DFT results

DFT-PBEsol gives trigonal CsKRhF<sub>6</sub> [P3m1] (+4.5% shear deformation between [0001] and [1-100]) a magnetic moment per atom of 0.11 μB/atom. optPBE-vdW gives triclinic Pd<sub>8</sub>Ni<sub>3</sub>Pt [P1] (under uniaxial strain of +1.6% in the [100] direction) a magnetic moment per atom of 0.44 μB/atom.